First-principles data

Hf₃S₅Te in R3, no. 146 / rev-vdW-DF2 / energy of formation -1.64 eV per atom
SnO₂ in P2₁, no. 4 / SevenNet-0 (machine-learned potential) / lowest optical phonon at the zone centre (negative if imaginary) 10.16 cm⁻¹
TaNbRu in Fmm2, no. 42 / r2SCAN meta-GGA / volume 16.5 Å³ per atom
GaSn in P6̄m2, no. 187 / PBEsol+SOC / density of states within about 0.2 eV of the Fermi level 0.492 states/eV per atom
ordered Mg₀.₂₅Hg₀.₅Zn₀.₂₅Se in R3m, no. 160 / HSE06 hybrid DFT / energy of formation -0.71 eV per atom
Ni2In-type Mg2Sn in P63/mmc / r²SCAN+rVV10 / energy of formation -0.02 eV per atom [measured: Mg2Sn (Fm-3m): formation enthalpy -76.57 kJ/mol]
TiMo₃Si₂C₆ in P3m1, no. 156, -1.5% [0001] uniaxial strain / r²SCAN+rVV10 / density of states within about 0.4 eV of the Fermi level 0.420 states/eV per atom
ordered Mg₀.₄Zn₀.₆O in I4̄m2, no. 119, biaxial ε_∥ = -1%, (001) plane / DFT (PBEsol) / volume 11.8 Å³ per atom